Computed values

Calculations on PtN2O2 (space group R-3m) (external pressure of 2 GPa) with rVV10 yield a lowest ω_opt(Γ) (< 0 if imaginary) of 83.08 cm^-1.